First-principles data

Zr3I4Br2 (P31m); r²SCAN; magnetic moment per atom 0.0 μB/atom
cubic ScPt$_{2}$Ga (Fm$\bar{3}$m); r²SCAN; calculated energy gap 0.0 eV
PdHfO4 (P21); r²SCAN; E$_{f}$ -2.1 eV/atom
monoclinic Mo$_{5}$O$_{14}$Cl$_{2}$ (Cm); r²SCAN+rVV10; rigidity modulus 32 GPa; Young's modulus of elasticity 75 GPa
hexagonal FeSn(SeO$_{3}$)$_{2}$ (P6$_{3}$/mmc); r²SCAN+U+rVV10; calculated energy gap 2.6 eV
triclinic Ca$_{3}$WInAs$_{5}$ (P1); r²SCAN; volume 27 Å³ per atom
triclinic GeSi$_{2}$O$_{2}$ (P1); r²SCAN; E$_{f}$ -1.8 eV/atom
Mg3GaN3 (Cc); r²SCAN; rigidity modulus 68 GPa; Young's modulus of elasticity 172 GPa
LaVS4 (I41/acd); r²SCAN+rVV10; magnetic moment per atom 0.0 μB/atom
monoclinic Ag$_{2}$VO(P$_{2}$O$_{7}$) (P2$_{1}$/c); r²SCAN+U (remark: the magnetic order is undecided); magnetic moment per atom 0.0 μB/atom
Pd3Si (P42/n); r²SCAN; E$_{f}$ -0.6 eV/atom [expt.: Pd3Si (Pnma): formation enthalpy -253 kJ/mol (298 K)]
trigonal KOsBeH$_{7}$ (P321), no spin; r²SCAN; E$_{f}$ -0.2 eV/atom
triclinic BaAl$_{2}$O$_{3}$(TeO$_{3}$) (P$\bar{1}$); r²SCAN; volume 15 Å³ per atom
monoclinic La$_{5}$Ni$_{2}$As (P2$_{1}$/c); r²SCAN; calculated energy gap 0.0 eV
Mn8InGa (I4/mmm); r²SCAN; volume 15 Å³ per atom
trigonal Be$_{4}$AlO$_{4}$N (P3m1); r²SCAN; volume 7 Å³ per atom